## aqueous conversion of H3P2O7⁻ (singlet, protonated at phosphoryl O ×3) to H3P2O7⁻ (singlet, closed by a hydrogen bond from an acidic OH to another of its oxygens, protonated at phosphoryl O ×3), ligand, in any protonation state: pyrophosphate
ωB97M-V/SMD//B3LYP-D4 with no outer waters results
remark: not checked against measurements
standard Gibbs energy change at 25 °C: -11.1 kJ/mol

## aqueous conversion of [Co(CO3)(H2O)4] (distorted octahedral, quartet, ligand bound by 2 O) to [Co(CO3)(H2O)3] (trigonal bipyramidal, quartet, ligand bound by 2 O), balanced by liquid water; ligand, in any protonation state: carbonate
LC-ωPBE-D3(BJ)/SMD//B3LYP-D4 with no outer waters results
remark: not checked against measurements
standard Gibbs energy change at 25 °C: 5.1 kJ/mol

## aqueous conversion of [Ni(C2HO4)(H2O)5]⁺ (octahedral, triplet, ligand bound by 1 carboxyl O, protonated at carboxyl O) to [Ni(C2HO4)(H2O)4]⁺ (octahedral, triplet, ligand bound by 2 carboxyl O, protonated at carboxyl O), balanced by liquid water; ligand, in any protonation state: oxalate
PBE0-D3(BJ)/SMD//B3LYP-D4 with no outer waters results
remark: not checked against measurements
standard Gibbs energy change at 25 °C: -0.9 kJ/mol

## the aqueous conversion of [Ta(H3SiO4)(OH)4(H2O)] (distorted octahedral, singlet, ligand bound by 1 O, protonated at O ×3) to [Ta(H3SiO4)(OH)4] (trigonal bipyramidal, singlet, ligand bound by 1 O, protonated at O ×3), balanced by liquid water; ligand, in any protonation state: silicate
r²SCAN-D4/SMD//B3LYP-D4 with no outer waters results
remark: not checked against measurements
standard Gibbs energy change at 25 °C: 21.4 kJ/mol

## the aqueous conversion of [Mg(OH)(H2O)5]⁺ (octahedral, singlet) to [Mg(OH)(H2O)4]⁺ (trigonal bipyramidal, singlet), balanced by liquid water
r²SCAN-D4/SMD//B3LYP-D4 with no outer waters results
remark: not checked against measurements
standard Gibbs energy change at 25 °C: 11.3 kJ/mol

## aqueous conversion of [MoO2Cl2(OH)]²⁻ (trigonal bipyramidal, doublet) to [MoOCl2(OH)3]²⁻ (octahedral, doublet), balanced by liquid water
r²SCAN-D4/SMD//B3LYP-D4 with no outer waters results
remark: not checked against measurements
standard Gibbs energy change at 25 °C: 7.5 kJ/mol

## the aqueous conversion of [CeCl(OH)(H2O)6]²⁺ (dodecahedral, singlet) to [CeCl(OH)(H2O)5]²⁺ (capped trigonal prismatic, singlet), balanced by liquid water
ωB97M-V/SMD//B3LYP-D4 with no outer waters results
remark: not checked against measurements
standard Gibbs energy change at 25 °C: 7.4 kJ/mol

## the aqueous conversion of [Cu(C3H4N2)(H2O)2]⁺ (distorted T-shaped, singlet, ligand bound by 1 ring N, protonated at ring N) to [Cu(C3H4N2)(H2O)3]⁺ (tetrahedral, singlet, ligand bound by 1 ring N, protonated at ring N), balanced by liquid water; ligand, in any protonation state: imidazole
ωB97M-V/SMD//B3LYP-D4 with no outer waters results
remark: not checked against measurements
standard Gibbs energy change at 25 °C: 9.8 kJ/mol

## the aqueous conversion of [GaF(OH)(H2O)4]⁺ (octahedral, singlet) to [GaF(OH)(H2O)3]⁺ (trigonal bipyramidal, singlet), balanced by liquid water
r²SCAN-D4/SMD//B3LYP-D4 with no outer waters results
remark: not checked against measurements
standard Gibbs energy change at 25 °C: 15.7 kJ/mol

## aqueous conversion of [VO(C6H7O7)(OH)(H2O)]⁺ (distorted octahedral, singlet, ligand bound by 1 alcohol O and 2 carboxyl O, protonated at carboxyl O ×3) to [VO(C6H6O7)(H2O)2]⁺ (octahedral, singlet, ligand bound by 1 alcohol O and 2 carboxyl O, protonated at carboxyl O ×2), balanced by liquid water; ligand, in any protonation state: citrate
LC-ωPBE-D3(BJ)/SMD//B3LYP-D4 with no outer waters results
remark: not checked against measurements
standard Gibbs energy change at 25 °C: 10.9 kJ/mol

## aqueous conversion of [Zn(C6H4NO2)(H2O)4]⁺ (octahedral, singlet, ligand bound by 1 carboxyl O and 1 ring N) to [Zn(C6H4NO2)(H2O)3]⁺ (trigonal bipyramidal, singlet, ligand bound by 1 carboxyl O and 1 ring N), balanced by liquid water; ligand, in any protonation state: picolinate
r²SCAN-D4/SMD//B3LYP-D4 with no outer waters results
remark: not checked against measurements
standard Gibbs energy change at 25 °C: 5.7 kJ/mol

## aqueous conversion of [Y(OH)4(H2O)2]⁻ (distorted octahedral, singlet) to [Y(OH)4]⁻ (tetrahedral, singlet), balanced by liquid water
PBE0-D3(BJ)/SMD//B3LYP-D4 with no outer waters results
remark: not checked against measurements
standard Gibbs energy change at 25 °C: -11.8 kJ/mol

## aqueous conversion of [MoO2(H3SiO4)(OH)(H2O)2] (distorted octahedral, singlet, ligand bound by 1 O, protonated at O ×3) to [MoO2(H3SiO4)(OH)(H2O)] (trigonal bipyramidal, singlet, ligand bound by 1 O, protonated at O ×3), balanced by liquid water; ligand, in any protonation state: silicate
PBE0-D3(BJ)/SMD//B3LYP-D4 with no outer waters results
remark: not checked against measurements
standard Gibbs energy change at 25 °C: -9.6 kJ/mol

## aqueous conversion of [Ru(C6H4O2)2(H2O)2]⁻ (octahedral, doublet, ligand bound by 4 phenolic O) to [Ru(C6H4O2)2]⁻ (square planar, quartet, ligand bound by 4 phenolic O), balanced by liquid water; ligand, in any protonation state: catecholate
r²SCAN-D4/SMD//B3LYP-D4 with no outer waters results
remark: not checked against measurements
standard Gibbs energy change at 25 °C: 11.0 kJ/mol

## the aqueous conversion of [Zr(C2O4)(OH)2(H2O)3] (pentagonal bipyramidal, singlet, ligand bound by 2 carboxyl O) to [Zr(C2O4)(OH)2(H2O)4] (dodecahedral, singlet, ligand bound by 2 carboxyl O), balanced by liquid water; ligand, in any protonation state: oxalate
LC-ωPBE-D3(BJ)/SMD//B3LYP-D4 with no outer waters results
remark: not checked against measurements
standard Gibbs energy change at 25 °C: 26.3 kJ/mol

## aqueous conversion of [Nb(O2)3(H2O)]⁻ (roughly capped octahedral, singlet, ligand bound by 6 O) to [Nb(HO2)(O2)2(OH)]⁻ (pentagonal pyramidal, singlet, ligand bound by 5 O, protonated at O), balanced by liquid water; ligand, in any protonation state: peroxide
r²SCAN-D4/SMD//B3LYP-D4 with no outer waters results
remark: not checked against measurements
standard Gibbs energy change at 25 °C: 17.2 kJ/mol